Relaxed structures from a DFT study of a neutral O atom on As's site in clean GaAs(111)B-2×2

They can include metastable forms and reference structures, such as a clean host or a free molecule. Learned potentials proposed many of the starting structures, and made any amorphous part.

A slab (As71Ga60H18O, net moment 1 μB), relaxed in r2SCAN+rVV10 with the first 45 atoms held:
150
Lattice="13.834 0 0 6.917 11.9806 0 0 0 32.5" pbc="T T F"
H 12.394 0.087 6
H 0.795 1.204 6
H 7.562 2.704 6
H 5.477 4.08 6
H 7.712 5.197 6
H 14.479 6.697 6
H 12.394 8.073 6
H 14.628 9.191 6
H 7.562 10.691 6
As 0 0 6.51
As 6.917 3.994 6.51
As 13.834 7.987 6.51
H 6.917 0 7.4
H 3.458 1.997 7.4
H 10.375 1.997 7.4
H 13.834 3.994 7.4
H 3.459 5.99 7.4
H 10.376 5.99 7.4
H 6.917 7.987 7.4
H 10.376 9.984 7.4
H 17.293 9.984 7.4
Ga 0 0 8.97
Ga 6.917 0 8.97
Ga 3.458 1.997 8.97
Ga 10.375 1.997 8.97
Ga 6.917 3.994 8.97
Ga 13.834 3.994 8.97
Ga 3.459 5.99 8.97
Ga 10.376 5.99 8.97
Ga 6.917 7.987 8.97
Ga 13.834 7.987 8.97
Ga 10.376 9.984 8.97
Ga 17.293 9.984 8.97
As 2.306 0 9.785
As 9.223 0 9.785
As 5.764 1.997 9.785
As 12.681 1.997 9.785
As 2.306 3.994 9.785
As 9.223 3.994 9.785
As 5.764 5.99 9.785
As 12.681 5.99 9.785
As 9.223 7.987 9.785
As 16.14 7.987 9.785
As 5.764 9.984 9.785
As 12.681 9.984 9.785
Ga 2.281 0.002 12.241
Ga 9.213 0 12.205
Ga 5.783 2.013 12.23
Ga 12.699 1.983 12.231
Ga 9.199 3.993 12.242
Ga 16.135 3.994 12.205
Ga 5.784 5.975 12.23
Ga 12.697 6.005 12.23
Ga 9.214 7.985 12.204
Ga 16.114 7.988 12.241
Ga 5.779 10.003 12.231
Ga 12.696 9.967 12.231
As 4.616 0.001 13.012
As 11.518 0.005 13.018
As 4.608 3.994 13.018
As 11.532 3.994 13.017
As 4.616 7.987 13.009
As 11.518 7.983 13.017
As 1.158 2.008 13.068
As 8.073 1.987 13.069
As 8.075 5.998 13.07
As 14.989 5.98 13.064
As 8.073 9.974 13.061
As 14.988 9.993 13.068
Ga 11.523 0.01 15.441
Ga 4.621 3.994 15.441
Ga 11.524 7.98 15.441
Ga 4.623 0.003 15.476
Ga 8.066 1.99 15.518
Ga 14.988 2.007 15.517
Ga 11.537 3.994 15.484
Ga 8.069 5.993 15.52
Ga 14.979 5.983 15.511
Ga 4.622 7.987 15.472
Ga 8.066 9.976 15.506
Ga 14.978 9.989 15.517
As 13.811 0 16.275
As 3.48 2.016 16.282
As 10.385 1.992 16.297
As 6.901 3.992 16.307
As 3.473 5.974 16.268
As 10.389 5.999 16.297
As 13.804 7.983 16.291
As 10.391 9.968 16.268
As 17.308 9.999 16.266
As 6.911 0 16.361
As 13.83 3.995 16.362
As 6.913 7.986 16.351
Ga 3.501 2.049 18.725
Ga 10.395 1.971 18.745
Ga 3.48 5.945 18.707
Ga 10.4 6.021 18.746
Ga 13.766 7.981 18.731
Ga 10.412 9.947 18.706
Ga 17.327 10.024 18.701
Ga 20.698 11.975 18.708
Ga 6.912 0 18.831
Ga 6.877 3.992 18.753
Ga 13.833 3.995 18.831
Ga 6.915 7.986 18.819
As 2.31 0.006 19.308
As 16.134 7.987 19.308
As 9.22 4 19.431
As 12.682 1.978 19.621
As 2.321 3.996 19.635
As 5.75 5.983 19.624
As 9.238 7.997 19.613
As 12.673 9.974 19.645
As 19.594 9.992 19.629
As 16.157 11.971 19.609
As 5.768 2.006 19.666
As 12.672 5.992 19.666
Ga 2.307 0.021 21.672
Ga 16.122 7.998 21.673
Ga 9.187 4.058 21.841
Ga 12.594 1.826 22.088
Ga 2.497 4.003 22.122
Ga 5.648 5.862 22.114
Ga 9.393 8.024 22.105
Ga 12.578 9.823 22.129
Ga 19.504 10.147 22.108
Ga 16.332 11.97 22.079
Ga 5.677 2.154 22.158
Ga 12.588 6.145 22.158
As 8.043 6.039 22.64
As 4.516 0.002 22.696
As 1.195 1.936 22.676
As 8.131 2.034 22.714
As 11.465 3.96 22.719
As 15.033 6.074 22.693
As 18.336 8.007 22.675
As 15.019 9.918 22.676
As 8.108 10.088 22.671
As 4.614 4.011 23.296
As 11.508 7.992 23.296
As 18.444 11.979 23.271
As 3.719 0.005 25.009
As 1.574 1.257 24.994
As 15.428 6.765 25.007
As 17.572 8.016 24.997
As 15.416 9.249 24.994
As 8.481 10.754 24.994
As 8.712 2.452 25.068
As 10.807 3.667 25.071
O 9.057 4.272 25.077

A slab (As71Ga60H18O, net moment 1 μB), relaxed in r2SCAN+rVV10 with the first 45 atoms held:
150
Lattice="13.834 0 0 6.917 11.9806 0 0 0 32.5" pbc="T T F"
H 12.394 0.087 6
H 0.795 1.204 6
H 7.562 2.704 6
H 5.477 4.08 6
H 7.712 5.197 6
H 14.479 6.697 6
H 12.394 8.073 6
H 14.628 9.191 6
H 7.562 10.691 6
As 0 0 6.51
As 6.917 3.994 6.51
As 13.834 7.987 6.51
H 6.917 0 7.4
H 3.458 1.997 7.4
H 10.375 1.997 7.4
H 13.834 3.994 7.4
H 3.459 5.99 7.4
H 10.376 5.99 7.4
H 6.917 7.987 7.4
H 10.376 9.984 7.4
H 17.293 9.984 7.4
Ga 0 0 8.97
Ga 6.917 0 8.97
Ga 3.458 1.997 8.97
Ga 10.375 1.997 8.97
Ga 6.917 3.994 8.97
Ga 13.834 3.994 8.97
Ga 3.459 5.99 8.97
Ga 10.376 5.99 8.97
Ga 6.917 7.987 8.97
Ga 13.834 7.987 8.97
Ga 10.376 9.984 8.97
Ga 17.293 9.984 8.97
As 2.306 0 9.785
As 9.223 0 9.785
As 5.764 1.997 9.785
As 12.681 1.997 9.785
As 2.306 3.994 9.785
As 9.223 3.994 9.785
As 5.764 5.99 9.785
As 12.681 5.99 9.785
As 9.223 7.987 9.785
As 16.14 7.987 9.785
As 5.764 9.984 9.785
As 12.681 9.984 9.785
Ga 2.284 0.005 12.239
Ga 5.782 2.012 12.232
Ga 12.701 1.981 12.23
Ga 9.201 3.989 12.241
Ga 16.133 3.995 12.205
Ga 5.781 5.973 12.229
Ga 12.698 6.005 12.232
Ga 9.216 7.986 12.203
Ga 16.109 7.988 12.239
Ga 5.777 10.006 12.233
Ga 12.696 9.969 12.231
Ga 16.132 11.978 12.205
As 4.615 0 13.018
As 11.516 0.008 13.028
As 4.604 3.993 13.018
As 11.535 3.99 13.016
As 11.521 7.986 13.018
As 18.444 7.987 13.001
As 1.159 2.009 13.07
As 8.075 1.982 13.068
As 8.075 5.996 13.06
As 14.99 5.981 13.07
As 8.076 9.979 13.054
As 14.986 9.992 13.07
Ga 4.613 3.991 15.442
Ga 11.53 7.985 15.442
Ga 11.518 0.019 15.457
Ga 8.068 1.981 15.516
Ga 14.99 2.009 15.519
Ga 11.543 3.987 15.481
Ga 8.07 5.99 15.505
Ga 14.987 5.984 15.519
Ga 18.444 7.988 15.46
Ga 8.07 9.986 15.495
Ga 14.975 9.987 15.519
Ga 11.535 11.978 15.485
As 13.811 0.004 16.278
As 3.479 2.012 16.293
As 10.379 2.002 16.322
As 6.901 3.984 16.28
As 3.479 5.974 16.284
As 10.395 5.995 16.271
As 6.908 7.994 16.302
As 13.808 7.982 16.303
As 10.388 9.963 16.284
As 17.304 10.001 16.268
As 13.836 3.995 16.367
As 13.824 11.975 16.367
Ga 3.504 2.041 18.74
Ga 6.883 3.986 18.713
Ga 3.49 5.945 18.73
Ga 10.402 6.013 18.707
Ga 6.907 7.998 18.748
Ga 13.772 7.974 18.746
Ga 10.406 9.937 18.73
Ga 17.328 10.026 18.704
Ga 20.695 11.975 18.711
Ga 10.383 1.992 18.781
Ga 13.843 4.001 18.839
Ga 13.819 11.975 18.839
As 16.143 7.987 19.325
As 9.222 11.978 19.326
As 9.2 4.035 19.453
As 12.683 1.988 19.622
As 5.791 5.994 19.575
As 9.208 7.965 19.565
As 19.594 9.99 19.619
As 16.148 11.975 19.61
As 5.774 2.006 19.67
As 2.335 3.993 19.657
As 12.668 5.987 19.67
As 12.668 9.96 19.666
Ga 16.196 7.975 21.693
Ga 9.207 11.927 21.693
Ga 9.031 4.328 21.852
Ga 6.051 5.872 22.026
Ga 9.183 7.68 22.019
Ga 9.389 0.039 22.076
Ga 12.565 1.872 22.085
Ga 2.598 4.031 22.146
Ga 19.497 10.158 22.106
Ga 5.688 2.132 22.171
O 8.062 6.007 22.194
Ga 12.602 6.124 22.171
Ga 12.502 9.75 22.152
As 8.088 9.949 22.648
As 1.22 1.925 22.688
As 8.127 2.159 22.708
As 11.36 4.026 22.712
As 15.065 6.069 22.717
As 4.633 7.954 22.652
As 15.015 9.891 22.687
As 11.421 11.953 22.721
As 11.514 0.02 23.263
As 4.803 4.103 23.256
As 11.335 7.875 23.255
As 1.524 1.157 25.001
As 15.513 6.758 25.026
As 17.672 7.989 24.975
As 15.527 9.243 25.001
As 8.455 10.652 24.972
As 10.599 11.907 25.028
As 8.709 2.403 25.088
As 10.853 3.644 25.091
As 8.744 4.814 25.222

A slab (As71Ga60H18O), relaxed in r2SCAN+rVV10 with the first 45 atoms held:
150
Lattice="13.834 0 0 6.917 11.9806 0 0 0 32.5" pbc="T T F"
H 12.394 0.087 6
H 0.795 1.204 6
H 7.562 2.704 6
H 5.477 4.08 6
H 7.712 5.197 6
H 14.479 6.697 6
H 12.394 8.073 6
H 14.628 9.191 6
H 7.562 10.691 6
As 0 0 6.51
As 6.917 3.994 6.51
As 13.834 7.987 6.51
H 6.917 0 7.4
H 3.458 1.997 7.4
H 10.375 1.997 7.4
H 13.834 3.994 7.4
H 3.459 5.99 7.4
H 10.376 5.99 7.4
H 6.917 7.987 7.4
H 10.376 9.984 7.4
H 17.293 9.984 7.4
Ga 0 0 8.97
Ga 6.917 0 8.97
Ga 3.458 1.997 8.97
Ga 10.375 1.997 8.97
Ga 6.917 3.994 8.97
Ga 13.834 3.994 8.97
Ga 3.459 5.99 8.97
Ga 10.376 5.99 8.97
Ga 6.917 7.987 8.97
Ga 13.834 7.987 8.97
Ga 10.376 9.984 8.97
Ga 17.293 9.984 8.97
As 2.306 0 9.785
As 9.223 0 9.785
As 5.764 1.997 9.785
As 12.681 1.997 9.785
As 2.306 3.994 9.785
As 9.223 3.994 9.785
As 5.764 5.99 9.785
As 12.681 5.99 9.785
As 9.223 7.987 9.785
As 16.14 7.987 9.785
As 5.764 9.984 9.785
As 12.681 9.984 9.785
Ga 2.281 0.001 12.242
Ga 9.216 -0.001 12.205
Ga 5.782 2.011 12.23
Ga 12.696 1.982 12.23
Ga 9.199 3.994 12.242
Ga 16.129 3.994 12.205
Ga 5.783 5.978 12.23
Ga 12.696 6.006 12.231
Ga 9.216 7.99 12.205
Ga 16.115 7.988 12.241
Ga 5.782 10.002 12.231
Ga 12.699 9.967 12.23
As 11.52 0.001 13.02
As 4.604 3.994 13.007
As 11.531 3.994 13.018
As 4.616 7.991 13.014
As 11.52 7.988 13.02
As 11.533 11.978 13.014
As 8.075 1.986 13.066
As 14.987 2.006 13.066
As 8.076 6.003 13.066
As 14.987 5.982 13.067
As 8.073 9.976 13.071
As 14.991 9.993 13.07
Ga 11.529 0.002 15.445
Ga 4.612 3.995 15.426
Ga 11.528 7.989 15.445
Ga 8.07 1.987 15.514
Ga 14.976 2.004 15.514
Ga 11.537 3.996 15.486
Ga 8.071 6.004 15.514
Ga 14.976 5.986 15.514
Ga 4.622 7.995 15.479
Ga 8.065 9.978 15.52
Ga 14.983 9.992 15.519
Ga 11.539 11.976 15.479
As 13.809 0 16.302
As 3.472 2.012 16.26
As 10.393 1.982 16.291
As 6.896 3.995 16.27
As 3.472 5.978 16.26
As 10.393 6.008 16.292
As 13.809 7.99 16.301
As 10.389 9.968 16.291
As 17.306 10.003 16.291
As 6.912 0.001 16.363
As 13.829 3.995 16.365
As 6.911 7.988 16.364
Ga 13.777 -0.001 18.744
Ga 3.489 2.043 18.693
Ga 10.409 1.957 18.736
Ga 6.862 3.995 18.7
Ga 3.489 5.949 18.692
Ga 10.409 6.037 18.738
Ga 13.777 7.993 18.743
Ga 10.402 9.94 18.736
Ga 17.32 10.034 18.736
Ga 6.915 0.002 18.833
Ga 13.829 3.995 18.837
Ga 6.916 7.991 18.837
As 2.309 0.007 19.337
As 9.217 3.996 19.337
As 16.143 7.984 19.334
As 9.23 0.009 19.649
As 5.754 2.017 19.621
As 2.33 3.996 19.611
As 5.753 5.974 19.622
As 12.683 1.99 19.664
As 12.683 6.002 19.663
As 9.231 7.984 19.654
As 12.672 9.985 19.66
As 19.589 9.989 19.663
Ga 2.319 0.014 21.707
Ga 9.207 3.991 21.707
Ga 16.151 7.971 21.703
Ga 9.377 0.026 22.139
Ga 5.577 2.325 22.096
Ga 2.673 4.001 22.088
Ga 5.577 5.678 22.095
Ga 9.383 7.965 22.146
Ga 12.583 9.865 22.147
Ga 12.622 1.849 22.154
Ga 12.62 6.148 22.152
Ga 19.495 10.116 22.152
O 4.607 4.003 22.399
As 4.526 0.093 22.737
As 1.273 1.962 22.728
As 8.035 2.118 22.734
As 11.435 3.999 22.707
As 8.043 5.87 22.727
As 15.103 6.028 22.73
As 18.357 7.906 22.732
As 15.035 9.904 22.695
As 8.114 10.068 22.704
As 11.513 0.007 23.303
As 11.529 8.004 23.303
As 1.586 1.238 25.046
As 8.513 2.753 25.048
As 10.659 3.998 25.024
As 8.511 5.238 25.046
As 15.417 6.757 25.045
As 17.568 7.998 25.046
As 15.42 9.238 25.015
As 8.502 10.738 25.022
As 10.652 11.975 25.05

A slab (As71Ga60H18O), relaxed in r2SCAN+rVV10 with the first 45 atoms held:
150
Lattice="13.834 0 0 6.917 11.9806 0 0 0 32.5" pbc="T T F"
H 12.394 0.087 6
H 0.795 1.204 6
H 7.562 2.704 6
H 5.477 4.08 6
H 7.712 5.197 6
H 14.479 6.697 6
H 12.394 8.073 6
H 14.628 9.191 6
H 7.562 10.691 6
As 0 0 6.51
As 6.917 3.994 6.51
As 13.834 7.987 6.51
H 6.917 0 7.4
H 3.458 1.997 7.4
H 10.375 1.997 7.4
H 13.834 3.994 7.4
H 3.459 5.99 7.4
H 10.376 5.99 7.4
H 6.917 7.987 7.4
H 10.376 9.984 7.4
H 17.293 9.984 7.4
Ga 0 0 8.97
Ga 6.917 0 8.97
Ga 3.458 1.997 8.97
Ga 10.375 1.997 8.97
Ga 6.917 3.994 8.97
Ga 13.834 3.994 8.97
Ga 3.459 5.99 8.97
Ga 10.376 5.99 8.97
Ga 6.917 7.987 8.97
Ga 13.834 7.987 8.97
Ga 10.376 9.984 8.97
Ga 17.293 9.984 8.97
As 2.306 0 9.785
As 9.223 0 9.785
As 5.764 1.997 9.785
As 12.681 1.997 9.785
As 2.306 3.994 9.785
As 9.223 3.994 9.785
As 5.764 5.99 9.785
As 12.681 5.99 9.785
As 9.223 7.987 9.785
As 16.14 7.987 9.785
As 5.764 9.984 9.785
As 12.681 9.984 9.785
Ga 2.28 0.001 12.239
Ga 9.214 0.001 12.203
Ga 5.78 2.012 12.228
Ga 12.698 1.982 12.229
Ga 2.314 3.994 12.21
Ga 9.197 3.994 12.239
Ga 5.78 5.976 12.229
Ga 12.698 6.006 12.228
Ga 9.215 7.988 12.203
Ga 16.114 7.988 12.24
Ga 12.689 9.955 12.236
Ga 19.606 10.014 12.236
As 11.51 0.019 13.04
As 4.624 3.994 13.041
As 11.532 3.994 13.006
As 4.615 7.992 13.007
As 11.51 7.969 13.041
As 11.532 11.977 13.007
As 8.072 1.987 13.059
As 14.992 2.01 13.059
As 8.072 6.002 13.059
As 14.993 5.979 13.06
As 8.068 9.976 13.059
As 14.985 9.993 13.059
Ga 11.508 0.035 15.477
Ga 8.066 1.992 15.5
Ga 14.985 2.012 15.504
Ga 4.648 3.994 15.478
Ga 11.535 3.995 15.465
Ga 8.065 5.998 15.5
Ga 14.987 5.977 15.504
Ga 4.623 7.996 15.468
Ga 11.51 7.955 15.478
Ga 8.057 9.978 15.503
Ga 14.974 9.993 15.504
Ga 11.541 11.974 15.469
As 13.807 0.009 16.272
As 3.48 2.011 16.264
As 10.359 2.037 16.331
As 6.956 3.995 16.342
As 3.482 5.978 16.264
As 10.358 5.953 16.332
As 13.808 7.98 16.273
As 10.384 9.962 16.264
As 17.301 10.008 16.262
As 6.911 0.001 16.351
As 13.828 3.995 16.351
As 6.911 7.989 16.35
Ga 13.75 0.028 18.703
Ga 3.519 2.05 18.698
Ga 3.527 5.934 18.698
Ga 13.755 7.965 18.705
Ga 10.397 9.9 18.698
Ga 17.312 10.067 18.696
Ga 10.269 2.191 18.792
Ga 7.132 4 18.799
Ga 13.841 3.997 18.822
Ga 10.265 5.802 18.792
Ga 6.904 8.004 18.82
Ga 13.823 11.973 18.822
As 16.144 7.991 19.288
As 9.217 11.979 19.288
O 9.224 3.997 19.36
As 9.233 0.073 19.595
As 5.815 2.043 19.604
As 12.614 2.025 19.606
As 2.333 3.996 19.617
As 5.819 5.954 19.608
As 12.615 5.969 19.604
As 9.228 7.92 19.598
As 12.666 9.962 19.627
As 19.581 10.014 19.628
Ga 9.222 3.996 21.343
Ga 2.304 0.002 21.653
Ga 16.14 7.991 21.653
Ga 12.589 1.833 22.073
Ga 5.665 2.158 22.071
Ga 2.499 3.996 22.103
Ga 5.665 5.833 22.076
Ga 12.59 6.156 22.072
Ga 9.409 7.994 22.068
Ga 12.582 9.818 22.111
Ga 19.5 10.154 22.112
Ga 16.327 11.979 22.065
As 8.128 2.1 22.491
As 11.41 3.995 22.494
As 8.127 5.891 22.493
As 4.524 0.003 22.659
As 1.193 1.926 22.657
As 15.028 6.067 22.656
As 18.359 7.988 22.662
As 15.029 9.914 22.657
As 8.112 10.059 22.659
As 11.516 0.017 23.27
As 4.627 3.994 23.268
As 11.517 7.972 23.268
As 8.506 2.758 24.806
As 10.649 3.996 24.808
As 8.506 5.234 24.807
As 3.736 0.014 24.978
As 1.579 1.24 24.977
As 15.411 6.754 24.976
As 17.57 7.98 24.98
As 15.428 9.237 24.977
As 8.512 10.738 24.978

A slab (As71Ga60H18O, net moment 1 μB), relaxed in r2SCAN+rVV10 with the first 45 atoms held:
150
Lattice="13.834 0 0 6.917 11.9806 0 0 0 32.5" pbc="T T F"
H 12.394 0.087 6
H 0.795 1.204 6
H 7.562 2.704 6
H 5.477 4.08 6
H 7.712 5.197 6
H 14.479 6.697 6
H 12.394 8.073 6
H 14.628 9.191 6
H 7.562 10.691 6
As 0 0 6.51
As 6.917 3.994 6.51
As 13.834 7.987 6.51
H 6.917 0 7.4
H 3.458 1.997 7.4
H 10.375 1.997 7.4
H 13.834 3.994 7.4
H 3.459 5.99 7.4
H 10.376 5.99 7.4
H 6.917 7.987 7.4
H 10.376 9.984 7.4
H 17.293 9.984 7.4
Ga 0 0 8.97
Ga 6.917 0 8.97
Ga 3.458 1.997 8.97
Ga 10.375 1.997 8.97
Ga 6.917 3.994 8.97
Ga 13.834 3.994 8.97
Ga 3.459 5.99 8.97
Ga 10.376 5.99 8.97
Ga 6.917 7.987 8.97
Ga 13.834 7.987 8.97
Ga 10.376 9.984 8.97
Ga 17.293 9.984 8.97
As 2.306 0 9.785
As 9.223 0 9.785
As 5.764 1.997 9.785
As 12.681 1.997 9.785
As 2.306 3.994 9.785
As 9.223 3.994 9.785
As 5.764 5.99 9.785
As 12.681 5.99 9.785
As 9.223 7.987 9.785
As 16.14 7.987 9.785
As 5.764 9.984 9.785
As 12.681 9.984 9.785
Ga 9.212 0.004 12.208
Ga 5.782 2.006 12.229
Ga 12.698 1.982 12.232
Ga 9.204 3.989 12.24
Ga 16.125 3.991 12.203
Ga 5.782 5.976 12.226
Ga 12.703 6.005 12.234
Ga 9.221 7.991 12.203
Ga 16.108 7.99 12.24
Ga 5.781 10.007 12.229
Ga 12.698 9.969 12.232
Ga 9.197 11.978 12.245
As 11.517 0.005 13.021
As 4.601 3.989 12.99
As 11.537 3.994 13.022
As 8.08 5.999 13.045
As 11.526 7.986 13.021
As 18.446 7.992 12.992
As 11.53 11.977 13.022
As 1.155 2.002 13.074
As 8.07 1.992 13.077
As 14.996 5.981 13.077
As 8.07 9.969 13.073
As 14.988 9.998 13.074
Ga 11.52 0.003 15.446
Ga 4.61 3.991 15.402
Ga 4.618 7.99 15.446
Ga 11.535 7.981 15.446
Ga 4.614 -0.001 15.491
Ga 1.152 1.998 15.526
Ga 8.061 1.998 15.532
Ga 11.543 4.001 15.492
Ga 8.07 5.996 15.481
Ga 14.993 5.983 15.531
Ga 8.062 9.97 15.525
Ga 14.987 9.999 15.526
As 3.478 2.019 16.284
As 10.385 1.993 16.29
As 6.878 4.016 16.272
As 3.501 5.973 16.261
As 10.388 6.007 16.287
As 6.898 7.962 16.334
As 13.824 7.988 16.299
As 10.385 9.955 16.284
As 17.311 9.997 16.286
As 20.72 11.97 16.293
As 6.906 0.01 16.37
As 13.842 3.993 16.37
Ga 3.492 2.046 18.731
Ga 10.357 2.007 18.733
Ga 6.716 4.268 18.7
Ga 3.797 5.957 18.692
Ga 10.414 6.036 18.735
Ga 13.851 7.972 18.739
Ga 10.351 9.884 18.726
Ga 17.32 10.036 18.734
Ga 20.676 11.905 18.732
Ga 6.897 0.076 18.84
Ga 13.906 4.015 18.84
Ga 6.754 7.709 18.789
O 5.76 5.984 18.99
As 9.117 4.07 19.34
As 16.26 7.934 19.339
As 9.217 11.969 19.309
As 9.229 0.017 19.639
As 12.682 1.982 19.621
As 2.445 4.062 19.644
As 12.695 6.002 19.649
As 9.123 7.91 19.639
As 5.749 9.856 19.649
As 12.669 9.978 19.621
As 5.757 2.152 19.654
Ga 9.195 4.024 21.713
Ga 16.182 7.978 21.713
Ga 9.22 11.974 21.674
Ga 9.402 0.004 22.127
Ga 12.587 1.831 22.1
Ga 2.509 3.997 22.146
Ga 12.597 6.145 22.134
Ga 9.383 7.961 22.13
Ga 12.586 9.819 22.1
Ga 19.497 10.108 22.137
Ga 5.667 2.172 22.154
Ga 5.667 5.82 22.266
As 1.195 1.923 22.663
As 8.114 2.075 22.703
As 11.444 3.982 22.664
As 15.036 6.067 22.702
As 15.021 9.905 22.661
As 8.112 10.053 22.681
As 11.444 11.978 22.666
As 8.107 5.913 22.792
As 18.361 7.978 22.795
As 11.519 7.989 23.277
As 18.451 11.974 23.277
As 4.59 3.956 23.387
As 3.745 0.01 24.985
As 1.594 1.252 24.983
As 8.56 2.707 25.03
As 10.739 3.899 25.005
As 15.359 6.769 25.029
As 15.301 9.252 25.002
As 8.512 10.749 24.994
As 8.624 5.185 25.095
As 17.472 8.063 25.096

A slab (As71Ga60H18O), relaxed in r2SCAN+rVV10 with the first 45 atoms held:
150
Lattice="13.834 0 0 6.917 11.9806 0 0 0 32.5" pbc="T T F"
H 12.394 0.087 6
H 0.795 1.204 6
H 7.562 2.704 6
H 5.477 4.08 6
H 7.712 5.197 6
H 14.479 6.697 6
H 12.394 8.073 6
H 14.628 9.191 6
H 7.562 10.691 6
As 0 0 6.51
As 6.917 3.994 6.51
As 13.834 7.987 6.51
H 6.917 0 7.4
H 3.458 1.997 7.4
H 10.375 1.997 7.4
H 13.834 3.994 7.4
H 3.459 5.99 7.4
H 10.376 5.99 7.4
H 6.917 7.987 7.4
H 10.376 9.984 7.4
H 17.293 9.984 7.4
Ga 0 0 8.97
Ga 6.917 0 8.97
Ga 3.458 1.997 8.97
Ga 10.375 1.997 8.97
Ga 6.917 3.994 8.97
Ga 13.834 3.994 8.97
Ga 3.459 5.99 8.97
Ga 10.376 5.99 8.97
Ga 6.917 7.987 8.97
Ga 13.834 7.987 8.97
Ga 10.376 9.984 8.97
Ga 17.293 9.984 8.97
As 2.306 0 9.785
As 9.223 0 9.785
As 5.764 1.997 9.785
As 12.681 1.997 9.785
As 2.306 3.994 9.785
As 9.223 3.994 9.785
As 5.764 5.99 9.785
As 12.681 5.99 9.785
As 9.223 7.987 9.785
As 16.14 7.987 9.785
As 5.764 9.984 9.785
As 12.681 9.984 9.785
Ga 9.2 0.024 12.218
Ga 5.783 2.022 12.223
Ga 12.702 1.99 12.226
Ga 2.332 3.994 12.224
Ga 9.188 3.995 12.234
Ga 5.783 5.969 12.223
Ga 12.702 6 12.226
Ga 9.2 7.965 12.219
Ga 16.116 7.995 12.238
Ga 12.69 9.97 12.226
Ga 19.607 10.001 12.226
Ga 9.2 11.974 12.238
As 4.615 0.004 13.005
As 11.514 0.011 12.996
As 11.528 3.995 13.005
As 4.615 7.986 13.004
As 11.515 7.979 12.997
As 1.166 2.008 13.053
As 8.048 2.026 13.109
As 4.657 3.995 13.079
As 8.047 5.962 13.112
As 15.001 5.98 13.053
As 8.066 9.965 13.055
As 14.983 10.004 13.054
Ga 11.491 0.032 15.41
Ga 11.495 7.959 15.412
Ga 1.187 2.018 15.495
Ga 4.895 3.999 15.531
Ga 11.54 3.996 15.469
Ga 15.028 5.968 15.494
Ga 18.447 7.996 15.468
Ga 8.053 9.93 15.497
Ga 14.969 10.037 15.496
Ga 11.531 11.979 15.469
Ga 7.927 2.22 15.58
Ga 7.923 5.771 15.582
As 13.798 0 16.246
As 10.318 2.023 16.244
As 3.544 2.055 16.246
As 10.319 5.969 16.244
As 13.807 7.991 16.245
As 6.904 0.081 16.334
O 6.881 3.999 16.258
As 13.838 3.996 16.336
As 3.547 5.941 16.25
As 6.899 7.911 16.338
As 10.383 9.958 16.252
As 17.298 10.016 16.253
Ga 6.848 3.998 18.368
Ga 13.761 0.002 18.678
Ga 3.481 2.04 18.675
Ga 10.398 1.958 18.676
Ga 3.481 5.954 18.679
Ga 10.4 6.035 18.675
Ga 13.763 7.994 18.678
Ga 10.396 9.937 18.689
Ga 17.314 10.038 18.69
Ga 6.898 0.007 18.792
Ga 13.827 3.997 18.799
Ga 6.897 7.987 18.795
As 9.169 3.997 19.189
As 2.292 0.003 19.266
As 16.126 7.992 19.269
As 5.776 2.06 19.509
As 5.775 5.934 19.512
As 9.224 0.007 19.594
As 12.664 1.989 19.601
As 2.315 3.996 19.59
As 12.665 6.006 19.6
As 9.224 7.985 19.593
As 12.667 9.979 19.608
As 19.585 9.997 19.609
Ga 2.289 0.008 21.63
Ga 9.156 3.999 21.569
Ga 16.122 7.989 21.632
Ga 5.671 2.189 22.014
Ga 5.671 5.805 22.016
Ga 9.402 -0.001 22.075
Ga 12.568 1.84 22.082
Ga 2.482 3.998 22.07
Ga 12.568 6.153 22.081
Ga 9.402 7.996 22.075
Ga 12.578 9.828 22.092
Ga 19.496 10.146 22.093
As 4.523 0.022 22.602
As 1.18 1.931 22.636
As 8.096 2.072 22.609
As 11.391 3.997 22.585
As 8.095 5.924 22.611
As 15.015 6.064 22.636
As 18.356 7.972 22.603
As 8.108 10.067 22.648
As 15.024 9.909 22.65
As 4.612 3.996 23.225
As 11.514 0.003 23.263
As 11.515 7.99 23.262
As 3.756 0.044 24.93
As 8.476 2.756 24.923
As 10.625 3.998 24.909
As 8.476 5.238 24.925
As 17.59 7.95 24.931
As 1.594 1.26 24.952
As 15.427 6.733 24.953
As 15.451 9.216 24.961
As 8.535 10.758 24.959
